Simulation summary

[RPA+ on r²SCAN's orbitals] ZnO, F migration by the vacancy mechanism, wurtzite, on O's site, paired with a vacancy of O, charge +1 (remark: this method missed its lab check): hopping barrier within the (0 0 1) plane = 2.59 eV
[DFT (r2SCAN)] gallium nitride GaN, Cu_{i} migration, +1 charge state: barrier to migration along the (0 0 1) plane = 0.69 eV, upper-bound estimate of the three-dimensional migration energy barrier = 1.05 eV
[hybrid DFT (HSE06)] monoclinic HfO2, Cu_{i} migration, +1 charge state: barrier to migration along the (1 0 0) plane = 1.90 eV
[r²SCAN on a learned potential's paths] hexagonal TaSi2, Si_{i} migration, path: the easiest: activation energy for migration = 0.52 eV
[CCSD(T) embedded in RPA+] 4H-SiC, B_{i} migration, +1 charge state (remark: this method missed its lab check): hopping barrier within the (0 0 1) plane = 1.02 eV
[hybrid DFT (HSE06)] gallium arsenide GaAs, interstitial vanadium diffusion, +2 charge state, unpaired electrons: 3: 3D migration barrier = 1.50 eV
[DFT (r2SCAN)] hexagonal La2O3, migration of the N_{O}–V_{O} pair, -1 charge state (remark: At the highest saddle the closed shell isn't the lowest electronic state; this method missed its lab check): hopping barrier within the (0 0 1) plane = 1.85 eV
[RPA+ on r²SCAN's orbitals] rutile TiO2, Cu_{i} migration, +1 charge state (remark: this method missed its lab check): barrier height for migration in the [0 0 1] direction = 0.05 eV
[DFT (r2SCAN)] α-quartz GeO2, He_{i} migration, neutral: ΔE_m ([0 0 1] direction) = 0.16 eV, upper-bound estimate of the three-dimensional migration energy barrier = 0.80 eV
[DFT (r2SCAN)] magnesium oxide MgO, Cl_{i} migration, +1 charge state: 3D migration barrier = 2.10 eV
[RPA+ on HSE06's orbitals] bulk 2H-MoS2, Na_{i} migration, +1 charge state (remark: r2SCAN's barrier changed by -0.16 eV from the smaller supercell to the larger, so it may not be converged in the cell's size; The program warned of gap_may_close; this method missed its lab check): hopping barrier within the (0 0 1) plane = 1.16 eV
[DFT (r2SCAN)] ZnS (F-43m), Sb migration by the interstitial mechanism, zinc-blende, charge +1: 3D migration barrier = 0.83 eV
[DFT (r2SCAN)] WS2 (P63/mmc), Br migration by the interstitial mechanism, bulk 2H, charge +1: barrier to migration along the (0 0 1) plane = 0.29 eV
[CCSD(T) embedded in RPA+] β-Si3N4, Br_{i} migration, -1 charge state (remark: In this method r2SCAN's two structures are level within 0.03 eV, so they probably aren't its own minimum and saddle, and its own barrier may be higher; this method missed its lab check): barrier height for migration in the [0 0 1] direction = 0.02 eV
[CCSD(T) embedded in RPA+] zinc selenide ZnSe, C_{i} migration, neutral, unpaired electrons: 2 (remark: If the spin changes on the way, to 0 unpaired electrons, the barrier in r2SCAN could be as low as 0.99 eV; If the spin changes on the way, to 0 unpaired electrons, the barrier in HSE06 could be as low as 0.88 eV; In r2SCAN, in the smaller cell, this record's own spin lies at only 0.86 eV at the highest saddle of the path with 0 unpaired electrons; The program warned of embedding_orbital_count_uncertain; this method missed its lab check): 3D migration barrier = 1.35 eV
[CCSD(T) embedded in RPA+] fluorite-type BaF2, Ba vacancy diffusion, -2 charge state (remark: not checked against measurements): activation energy for one nearest-neighbor hop (4.38 Å) = 2.18 eV
[DFT (r2SCAN)] YOF, N migration by the interstitial mechanism, rhombohedral, charge -3 (remark: In r2SCAN a form with the displaced host atom further from the guest, or the host further rearranged, lies up to 0.5 eV below the lowest compact form; In r2SCAN the search met a form with two or more host atoms on other elements' sites, 1.3 eV under the path's top; this method missed its lab check): hopping barrier within the (0 0 1) plane = 2.26 eV
[RPA+ on HSE06's orbitals] indium phosphide InP, O_{i} migration, neutral: 3D migration barrier = 2.29 eV
[hybrid DFT (HSE06)] ordered zincblende InGaAs2, Ru_{i} migration, +2 charge state (remark: At the highest saddle the closed shell isn't the lowest electronic state; If the spin changes on the way, to 2 unpaired electrons, the barrier in r2SCAN could be as low as 0.74 eV; If the spin changes on the way, to 2 unpaired electrons, the barrier in HSE06 could be as low as 0.81 eV): hopping barrier within the (0 0 1) plane = 1.00 eV
[DFT (r2SCAN)] zircon-type ZrSiO4, Cu_{i} migration, +1 charge state (remark: this method missed its lab check): barrier height for migration in the [0 0 1] direction = 0.04 eV
[CCSD(T) embedded in RPA+] zincblende BN, migration of the Al_{B}–V_{B} pair, -3 charge state (remark: this method missed its lab check): 3D migration barrier = 3.38 eV
[DFT (r2SCAN)] aluminum nitride AlN, Pd_{i} migration, neutral: barrier to migration along the (0 0 1) plane = 1.08 eV, upper-bound estimate of the three-dimensional migration energy barrier = 1.91 eV
[DFT (r2SCAN)] bulk 2H-WSe2, Ti_{i} migration, +1 charge state, unpaired electrons: 3: barrier to migration along the (0 0 1) plane = 0.83 eV
[DFT (r2SCAN)] gallium phosphide GaP, migration of the Si_{Ga}–V_{Ga} pair, -2 charge state (remark: this method missed its lab check): 3D migration barrier = 2.55 eV
[DFT (r2SCAN)] β-Ga2O3, Au_{i} migration, +1 charge state: ΔE_m ([0 1 0] direction) = 0.70 eV, E_m in the (2 0 -1) plane (upper bound) = 2.18 eV, upper-bound estimate of the three-dimensional migration energy barrier = 2.60 eV
[DFT (r2SCAN)] Si, K migration by the interstitial mechanism, diamond-cubic, charge +1: 3D migration barrier = 1.45 eV
[CCSD(T) embedded in RPA+] HfZrO4, Li migration by the interstitial mechanism, ordered ferroelectric, charge +1 (remark: this method missed its lab check): barrier height for migration in the [1 0 0] direction = 1.20 eV
[RPA+ on r²SCAN's orbitals] Ge, Al_{i} migration, +1 charge state (remark: r2SCAN's gap at that k-point is only 0.31 eV in one structure, and the RPA is unsure at small gaps): 3D migration barrier = 1.02 eV
[HSE06 on a learned potential's paths] CdI2-type HfS2, S vacancy diffusion, ion charge: -2, path: the easiest: activation energy for migration = 1.70 eV
[RPA+ on r²SCAN's orbitals] LaAlO3, B migration by the interstitial mechanism, rhombohedral, charge +3 (remark: this method missed its lab check): hopping barrier within the (0 0 1) plane = 1.67 eV
[DFT (r2SCAN)] orthorhombic Si2N2O, B_{i} migration, +3 charge state (remark: this method missed its lab check): barrier height for migration in the [0 0 1] direction = 1.48 eV
[DFT (r2SCAN)] ZnTe (F-43m), P migration by the vacancy mechanism, zinc-blende, on Te's site, paired with a vacancy of Te, charge -1: 3D migration barrier = 2.45 eV, highest TS energy among impurity hops = 2.45 eV